Calculated properties

With RPBE on r2SCAN geometries, we obtain for one impact of a neutral 50 eV Ar atom on clean α-quartz SiO$_{2}$(0001) closed with siloxane bridges (incident along the normal, aimed at a point 0.1 Å from the highest Si atom, on a line that passes 1.57 Å from O at the top and 1.51 Å from O 0.1 Å below the top, slab at 0 K, at the moment of the greatest force on the projectile) (remark: not checked against measurements; one trajectory, not a mean) a potential energy relative to the slab at rest and the projectile at infinity of 30.70 eV.